Simulation summary

Task: estimate the r2SCAN with HSE06 band edges result for a Li atom occupying a Zn lattice site in MgZnS2 (space group P-4m2) (in the growth that favours it most) (remark: further charges may be stable).
Answer: E_form at the VBM (q = +1) 1.39 eV, E_form at the VBM (q = 0) 1.15 eV and E_form at the VBM (q = -1) 1.98 eV

Q: What does r2SCAN with HSE06 band edges give for antisite P on the Al sublattice in cubic aluminum monophosphide (in the growth that favours it most)?
A: The E_form at the VBM (q = +2) is -0.86 eV, the E_form at the VBM (q = +1) is 0.32 eV, the E_form at the VBM (q = 0) is 1.97 eV, the E_form at the VBM (q = -1) is 4.26 eV and the E_form at the VBM (q = -2) is 7.05 eV.